DFT results

Ga2O3 with an amorphous structure, Ga atom (bonded to 4 O; 2.42 Å from the defect) at interstitial H (charge -1; as a hydroxyl; nearest metals Ga at 2.4 Å, Ga at 2.4 Å, Ga at 2.5 Å, Ga at 3.0 Å and Ga at 3.2 Å)
functional: HSE06 on r²SCAN geometries
remark: such values missed their lab check; a learned potential made the glass; metals trap two of the electrons
quadrupole coupling C_Q of ⁷¹Ga: 19.6 MHz

amorphous In-Ga mixed oxide with a molar In-to-Ga ratio of 1:2, Ga atom (neighbours O at 1.81, 1.87, 1.92, 2.08 and 2.08 Å; nearest metal In at 3.06 Å; 2.73 Å from the defect) at interstitial H (charge +1; as a hydroxyl; nearest metals In at 2.5 Å, In at 2.5 Å, In at 2.7 Å, Ga at 2.7 Å and Ga at 2.7 Å)
functional: LAK on r²SCAN geometries
remark: such values missed their lab check; a learned potential made the glass
quadrupole coupling C_Q of ⁷¹Ga: 21.7 MHz
field-gradient asymmetry η: 0.86

amorphous In-Ga oxide (In:Ga = 1:5), Ga atom (neighbours O at 1.83, 1.83 and 1.84 Å; H at 1.67 Å; nearest metal Ga at 2.98 Å; 1.67 Å from the defect) at an O vacancy holding one H (charge +1; as H on metal; the missing O was bonded to 3 Ga; nearest metals Ga at 1.9 Å, Ga at 2.2 Å, Ga at 2.5 Å, Ga at 3.4 Å and Ga at 3.4 Å)
functional: HSE06 on r²SCAN geometries
remark: such values missed their lab check; a learned potential made the glass; includes a lasting rearrangement of the glass; the sign means little, as η is near 1
quadrupole coupling C_Q of ⁷¹Ga: 12.9 MHz
field-gradient asymmetry η: 0.86

amorphous Ga-Zn mixed oxide with a molar Ga-to-Zn ratio of 5:1, Ga atom (bonded to 5 O; to 4 O without the defect; 2.58 Å from the defect) at interstitial H (charge -1; as a hydroxyl; nearest metals Ga at 2.5 Å, Zn at 2.5 Å, Ga at 2.6 Å, Ga at 2.7 Å and Ga at 2.9 Å)
functional: DFT-r2SCAN
remark: such values missed their lab check; a learned potential made the glass; metals trap two of the electrons
quadrupole coupling C_Q of ⁷¹Ga: 11.3 MHz
field-gradient asymmetry η: 0.32

amorphous Ga-Zn mixed oxide with a molar Ga-to-Zn ratio of 2:1, Ga atom (bonded to 4 O at 1.85 to 1.91 Å), defect-free, melt-quenched sample 6
functional: DFT-r2SCAN
remark: such values missed their lab check; a learned potential made the glass
quadrupole coupling C_Q of ⁷¹Ga: 20.7 MHz
field-gradient asymmetry η: 0.27

amorphous In-Ga-Zn-O (In:Ga:Zn = 1:4:1), Ga atom (bonded to 4 O at 1.79 to 2.00 Å), defect-free, melt-quenched sample 3
functional: HSE06 on r²SCAN geometries
remark: such values missed their lab check; a learned potential made the glass
quadrupole coupling C_Q of ⁷¹Ga: 29.3 MHz

amorphous Ga-Zn mixed oxide with a molar Ga-to-Zn ratio of 1:1, Ga atom (bonded to 4 O; 3.48 Å from the defect) at an O vacancy holding one H (charge -1; as H on metal; the missing O was bonded to 2 Ga and 1 Zn; nearest metals Ga at 1.4 Å, Ga at 2.0 Å, Zn at 2.0 Å, Ga at 3.3 Å and Ga at 3.5 Å)
functional: DFT-r2SCAN
remark: such values missed their lab check; a learned potential made the glass; metals trap two of the electrons; includes a lasting rearrangement of the glass
quadrupole coupling C_Q of ⁷¹Ga: -14.7 MHz
field-gradient asymmetry η: 0.47

amorphous In-Ga-Zn oxide (In:Ga:Zn = 2:3:1), Ga atom (neighbours O at 1.78, 1.81 and 1.90 Å; H at 1.67 Å; nearest metal Ga at 3.09 Å; 1.67 Å from the defect) at an O vacancy holding one H (charge +1; as H on metal; the missing O was bonded to 2 In and 1 Ga; nearest metals Ga at 1.9 Å, In at 1.9 Å, In at 2.5 Å, Ga at 2.9 Å and Zn at 3.0 Å)
functional: DFT-r2SCAN
remark: such values missed their lab check; a learned potential made the glass; the sign means little, as η is near 1
quadrupole coupling C_Q of ⁷¹Ga: -25.3 MHz
field-gradient asymmetry η: 0.92